First-principles data

Q: What does GGA-PBE give for rock-salt MgSe (Fm-3m)?
A: The νH is 0.222, the polycrystalline longitudinal elastic wave velocity vl is 5.330 km s⁻¹, the speed of sound (shear waves, polycrystal) is 3.185 km s⁻¹ and the elastic-constant Debye temperature TD is 381.3 K.

Q: What does r2SCAN meta-GGA give for Hf₂TiMoSi₄ (Pmmm) (P = 16 GPa)?
A: The average volume per atom is 14.4 A^3/atom.